DFT results

Compound	Space group	System	Method	Remark	CQ(²⁵Mg) [MHz]	EFG asymmetry parameter η	Local spin population from Voronoi analysis [electrons]	Ns↑ − Ns↓ in the atom's PAW sphere [electrons]	Site-projected net spin of p character (PAW sphere) [electrons]	d contribution to the site's PAW-sphere spin magnetisation [electrons]
MgO	Fm-3m	Ga on Mg's site, charge 0, spin 1/2, about Oh symmetry, nucleus: Mg with 6 O at 2.06 to 2.11 Å, 4.24 Å from the atom with the most spin, mean of 6 alike	HSE06	this charge is never the stable one	-2.12	0.00	0.009	0.003	0.002	0.001